At the ωB97M-V without VV10//ωB97X-D3(BJ) level, gaseous SbCl2(NEtMe) (name: dichloro(ethylmethylamido)antimony) shows a dipole moment of 3.40 D.
At the rev-vdW-DF2 level, Ru(acac)2(CO)2 adsorbed on Al-terminated RuAl(100) (acac: acetylacetonate) shows a zero-point energy change on adsorption of -0.09 eV and a work function change on adsorption (one adsorbate per 1.61 nm²) of 0.57 eV.